DFT results

BN (F-43m), recoiling B atom, bonded to 4 N, 184-atom cell at 0 K, kicked along [0.34 0.92 -1], 49° from pointing at a bonded neighbour, on a line that passes 0.6 Å from the B atom 2.5 Å ahead
functional: r2SCAN molecular dynamics
remark: not checked against measurements; from the kinematics of one head-on collision with a free atom
minimum xenon ion kinetic energy to reach the recoil threshold for any stable defect: 252 eV
electron beam energy threshold for any lasting displacement damage: 275 keV